DFT results

crystal	case	functional	remark	result
KNbO$_3$/SrHfO$_3$ heterojunction on a (001) SrHfO$_3$ substrate	-	a dielectric-dependent hybrid+SOC	-	valence band offset of KNbO$_3$ with respect to SrHfO$_3$ 0.729 eV; calculated energy gap of KNbO$_3$ 2.716 eV; calculated energy gap of SrHfO$_3$ 6.437 eV
LaScO$_3$(100)–K(110) interface	-	r2SCAN+rVV10	this method failed a lab check: a work of adhesion's change between two substrates	separation work 0.48 J/m^2; adhesion work (no more than twice the surface energy of the metal) 0.26 J/m^2; wetting angle θ 0 deg
Yb3Ge5 on 4H-SiC(000-1)	-	r2SCAN with HSE06 band edges	this method failed its lab check	E$_c$ − E$_F$ at the interface 2.59 eV; E$_F$ − E$_v$ at the interface 0.54 eV
TiO$_2$(101) [I4$_1$/amd]/LaNbO$_4$(010) [C2/c] interface	-	r2SCAN+rVV10	-	ideal work of separation (W$_{sep}$) 1.05 J/m^2; shortest nearest-neighbour distance across the interface 1.98 Å; interface dipole barrier 0.96 eV
PdHg(101) [P4/mmm]/NdS(100) [Fm$\bar{3}$m] interface	-	r2SCAN+rVV10	-	ideal work of separation (W$_{sep}$) 1.46 J/m^2; shortest nearest-neighbour distance across the interface 2.45 Å; Φ(PdHg) − Φ(NdS) 2.40 eV
Mg$_2$SiO$_4$(100)–Pt(111) interface	-	r2SCAN+rVV10 with HSE06 band edges	-	E$_c$ − E$_F$ at the interface 4.12 eV
Ti$_5$Si$_3$/Si(001) Schottky contact, with Bi segregation	-	r2SCAN meta-GGA	-	interfacial energy γ 1.22 J/m^2
Bi-doped MoSi$_2$(110)/Si(111) interface (Bi on Si site)	at a coverage of 1.95 × 10¹⁴ atoms cm⁻²	r2SCAN meta-GGA	the contact is strongly strained; a lone dopant may differ; an idealized interface; this method failed its lab check	impurity energy at the interface relative to the Si interior -1.05 eV; E(solute at interface) − E(solute in bulk MoSi$_2$) -3.95 eV; partitioning energy (bulk MoSi$_2$ minus bulk Si) 2.90 eV
C2/m TaSb2(001) on Pbcn MgTe2O5(001)	-	r2SCAN+rVV10	-	shortest nearest-neighbour distance across the interface 1.78 Å; interface dipole barrier 1.07 eV
Sb substituting for Si at the Si(110)/SiO$_2$ interface (graded model)	at a coverage of 1.59 × 10¹⁴ atoms cm⁻²	r2SCAN meta-GGA	another sort of site lies lower; a nearly equal site gives another shift; includes band bending; an idealized interface; this method failed its lab check	electron potential energy step due to the dopant, SiO$_2$ side minus Si side -0.56 eV
crystalline Nb3Be on amorphous HfO2 with 7 O/nm² between them	-	r2SCAN meta-GGA	a learned potential made the glass; this method failed its lab check	gate electrode EWF 3.817 eV
a-ZrO$_2$ with a crystalline Tc$_3$Zr overlayer, with 7 O/nm² at the interface	-	r2SCAN meta-GGA	a learned potential made the glass; this method failed its lab check	gate electrode EWF 4.065 eV
Ba$_{0.5}$Pb$_{0.5}$TiO$_3$/LaAl$_{0.25}$Sc$_{0.75}$O$_3$ heterojunction on a (001) LaAl$_{0.25}$Sc$_{0.75}$O$_3$ substrate	-	a dielectric-dependent hybrid+SOC	-	valence band offset of Ba$_{0.5}$Pb$_{0.5}$TiO$_3$ with respect to LaAl$_{0.25}$Sc$_{0.75}$O$_3$ 0.835 eV; calculated energy gap of Ba$_{0.5}$Pb$_{0.5}$TiO$_3$ 2.583 eV; calculated energy gap of LaAl$_{0.25}$Sc$_{0.75}$O$_3$ 6.285 eV
YH$_2$/3C-SiC(110) Schottky contact	-	r2SCAN meta-GGA	-	interfacial energy γ 1.91 J/m^2
S_Si at the A-type NiSi$_2$/Si(111) interface	at a coverage of 1.95 × 10¹⁴ atoms cm⁻²	r2SCAN meta-GGA	a lone dopant may differ; an idealized interface; this method failed its lab check	relative energy (Si site in bulk-like NiSi$_2$ vs. main interface site) 1.12 eV
P-4m2 InGaP2(001) [zincblende (100)] on F-43m AlAs(100), fit 2	-	r2SCAN+rVV10	not checked against measurements	valence band offset of InGaP$_2$ with respect to AlAs 0.20 eV; conduction band offset of InGaP$_2$ with respect to AlAs -0.09 eV